Computed values

Bi₂AuBa₂ (space group C2/m) was studied in r2SCAN+rVV10, where its modulus of rigidity equals 19.5 GPa, its E equals 49.4 GPa, its Poisson's ratio ν equals 0.27, its volumetric mass density equals 8.21 g/cc, its bulk modulus under hydrostatic loading equals 34.4 GPa and its universal anisotropy index (5G_V/G_R + K_V/K_R − 6) equals 0.55.
Al₃Ga₄Ba (space group P4/mmm) was studied in DFT (r2SCAN), where its modulus of rigidity equals 35.9 GPa, its E equals 89.4 GPa, its Poisson's ratio ν equals 0.25, its volumetric mass density equals 4.78 g/cc, its bulk modulus under hydrostatic loading equals 58.3 GPa and its universal anisotropy index (5G_V/G_R + K_V/K_R − 6) equals 0.77.
Within r2SCAN+rVV10, FeBa₂As₂ (space group Ibam) is found to have a modulus of rigidity of 21.0 GPa, an E of 54.1 GPa, a Poisson's ratio ν of 0.29, a volumetric mass density of 5.38 g/cc, a bulk modulus under hydrostatic loading of 42.9 GPa and a universal anisotropy index (5G_V/G_R + K_V/K_R − 6) of 0.51.
ScPd4Sn (space group C2/m) was studied in DFT (r2SCAN), where its modulus of rigidity equals 23.9 GPa, its E equals 67.8 GPa, its Poisson's ratio ν equals 0.42, its volumetric mass density equals 9.88 g/cc, its bulk modulus under hydrostatic loading equals 133 GPa and its universal anisotropy index (5G_V/G_R + K_V/K_R − 6) equals 32.
Within DFT (r2SCAN), Ta₂TiSb (space group Ama2) is found to have a modulus of rigidity of 50.4 GPa, an E of 138 GPa, a Poisson's ratio ν of 0.37, a volumetric mass density of 12.2 g/cc, a bulk modulus under hydrostatic loading of 172 GPa and a universal anisotropy index (5G_V/G_R + K_V/K_R − 6) of 1.3.
Within DFT (r2SCAN), Al₄Rh₃Ru (space group Pmmm) is found to have a modulus of rigidity of 128 GPa, an E of 322 GPa, a Poisson's ratio ν of 0.25, a volumetric mass density of 8.15 g/cc, a bulk modulus under hydrostatic loading of 218 GPa and a universal anisotropy index (5G_V/G_R + K_V/K_R − 6) of 0.00.
Within DFT (r2SCAN), InAg₂SrS₄ (space group I-42m) is found to have a modulus of rigidity of 21.7 GPa, an E of 57.5 GPa, a Poisson's ratio ν of 0.33, a volumetric mass density of 4.93 g/cc, a bulk modulus under hydrostatic loading of 51.6 GPa and a universal anisotropy index (5G_V/G_R + K_V/K_R − 6) of 0.78.
Within DFT (r2SCAN), CrMo₃Zr₂ (space group R-3m) is found to have a modulus of rigidity of 58.8 GPa, an E of 158 GPa, a Poisson's ratio ν of 0.35, a volumetric mass density of 8.16 g/cc, a bulk modulus under hydrostatic loading of 170 GPa and a universal anisotropy index (5G_V/G_R + K_V/K_R − 6) of 0.19.